Calculated properties

Q: What does SevenNet-0 (machine-learned potential) give for TiSn3Te8 (No. 166) (remark: without LO-TO splitting)?
A: The ω_max(Γ) is 161 1/cm.

Q: What does LDA give for Sb2GaP2As (No. 8)?
A: The cell volume per atom is 26.2 Å³/atom.

Task: estimate the PBE result for Cr2Te3 (R-3).
Answer: formation energy -0.20 eV per atom

Q: What does PBEsol give for InPbSi (No. 194)?
A: The cell volume per atom is 23.9 Å³/atom.